Simulation summary

Formula	Symmetry	Case	Functional	Remark	Result
HfZrRuZn	I4/mmm, tetragonal	-	HISS	-	frequency of the lowest Γ-point optical mode (negative values denote imaginary frequencies) 101.3 cm-1
TiCu2	P6/mmm	-	DFT-HSE06	-	frequency of the lowest Γ-point optical mode (negative values denote imaginary frequencies) 71.74 cm-1
CuBiOTe	P4/nmm	+0.75% uniaxial strain along [100]	DFT-r2SCAN	-	elastic strain energy 0.373 meV per atom; longitudinal stress in uniaxial tension (+) or compression (−) 0.776 GPa
YAlCO	R-3m, rhombohedral	-	DFT (LDA)	doubtful: it includes the strain energy of another functional's geometry	formation enthalpy -1.9 eV/atom
Ca2Rh	Fm-3m, cubic	-	DFT-PBEsol	without LO-TO splitting	highest Γ-point phonon frequency 202 cm-1
TaW2S4	C2/m, monoclinic	-	optB88-vdW	-	density of states N(E) averaged over approximately E_F ± 0.2 eV 0.403 states/eV per atom
NaLi2AlF6	R-3, rhombohedral	-	PET-MAD-S 1.6+D3(BJ) (machine-learned potential)	-	C44 40.18 GPa; polycrystalline Poisson's ratio ν (Hill average) 0.257; v_L (polycrystal) 6.481 km/s; transverse acoustic velocity v_T in polycrystalline form 3.706 km/s; Debye characteristic temperature from elastic data 565.2 K
Pt3Te2Se4	Cm	-	DFT-r2SCAN	doubtful: it includes the strain energy of another functional's geometry	formation enthalpy -0.4 eV/atom
HfSeTe	P3m1, trigonal	-	DFT (LDA)	-	volume per atom 25 Å^3/atom
Hg2Pb2Te3Se	Fmm2, orthorhombic	-	DFT-r2SCAN	-	average nearest-neighbor distance around Te (CN = 4) 3.002 Å
YCu2Al3	P6/mmm, hexagonal	[0001]–[11-20] shear strain: +4.5%	r2SCAN+SOC	-	density of states N(E) averaged over approximately E_F ± 0.2 eV 0.240 states/eV per atom; elastic strain energy 9.031 meV per atom; shearing stress 3.899 GPa
Zr2GaC	R3m, rhombohedral	-	DFT-r2SCAN	-	volume per atom 17 Å^3/atom
delafossite silver indium oxide	R-3m, rhombohedral	-	DFT-PBEsol	-	frequency of the lowest Γ-point optical mode (negative values denote imaginary frequencies) 83.71 cm-1
TiNi2Cu	P4/mmm	-	DFT-r2SCAN	-	formation enthalpy -0.3 eV/atom
SiC	P3m1	+1.5% biaxial strain in the (11-20) plane	HSEsol	-	frequency of the lowest Γ-point optical mode (negative values denote imaginary frequencies) 168.8 cm-1
Ba3Sb2O8	R-3m, rhombohedral	biaxial ε_∥ = -1.2%, (0001) plane	PET-OMat-S (machine-learned potential)	without LO-TO splitting	highest Γ-point phonon frequency 747 cm-1
KZrSbO5	C2/c, monoclinic	-	optPBE-vdW	-	calculated E_gap 1.7 eV
RbNaTiO3	Cmcm, orthorhombic	-	r2SCANh	-	volume per atom 15 Å^3/atom
Al6P5Sb	P3m1, trigonal	-	optB88-vdW	-	volume per atom 22 Å^3/atom
KNa2Au3SbP	R3m, rhombohedral	biaxial ε_∥ = -0.8%, (0001) plane	DFT-HSE06	-	calculated direct gap E_g,dir 0.927 eV; elastic strain energy 0.501 meV per atom; half-trace of the in-plane stress tensor (compression negative) -0.402 GPa
FrAlTe2	P63/mmc, hexagonal	-	DFT-r2SCAN	-	electron effective mass m* 0.31 m_0
CaMg2P2O8	R-3, rhombohedral	-	DFT-r2SCAN	-	volume per atom 11 Å^3/atom
SnPAsO6	P312, trigonal	-	DFT-HSE06	-	electron effective mass m* 0.41 m_0
LaPtNiSi	R3m, rhombohedral	-	DFT-PBEsol	-	B_0 116 GPa